Simulation summary

Formula & Case & Theory & Result \\
\hline
gas-phase protolysis Ir(EtCp)(cod) + HI → Ir(cod)I + EtCpH & EtCpH: 1-ethylcyclopentadiene, cod: 1,5-cyclooctadiene & ωB97X-D3(BJ) & Ir–I internuclear separation for the new bond in the first-listed product 2.57 Å; first-product Mayer bond order for the newly created Ir–I bond 0.88; Hirshfeld stockholder charge on the first product's iridium atom 0.19 e; length of the newly formed H–C bond in the second product 1.11 Å; Mayer bond order (MBO) of the newly formed H–C bond in the second product 0.92 \\
gaseous IrI2⁻ & triplet, anion of: iridium diiodide & ωB97X-D3(BJ) & r(Ir-I) (center to ligand) 2.559 Å; ∠I–Ir–I 180 ° \\
exchange reaction IrF6(g) + AlI3(g) → IrF5I(g) + AlFI2(g) & - & ωB97X-D3(BJ) & Ir–I internuclear separation for the new bond in the first-listed product 2.56 Å; first-product Mayer bond order for the newly created Ir–I bond 0.92; Hirshfeld stockholder charge on the first product's iridium atom 0.63 e; length of the newly formed Al–F bond in the second product 1.64 Å; Mayer bond order (MBO) of the newly formed Al–F bond in the second product 1.14; Hirshfeld partial charge q(Al) in the second product 0.50 e \\
gas-phase protolysis IrCp(CO)2 + HI → IrI(CO)2 + CpH & - & ωB97X-D3(BJ) & Ir–I internuclear separation for the new bond in the first-listed product 2.52 Å; first-product Mayer bond order for the newly created Ir–I bond 1.04; Hirshfeld stockholder charge on the first product's iridium atom 0.05 e; length of the newly formed H–C bond in the second product 1.11 Å; Mayer bond order (MBO) of the newly formed H–C bond in the second product 0.92 \\